Q: What does r2SCAN give for HfLa$_{6}$O$_{12}$ (R$\bar{3}$)?
A: The mean Bader charge (La) is 2.14 e, the mean Bader charge (Hf) is 2.69 e and the mean Bader charge (O) is -1.30 e.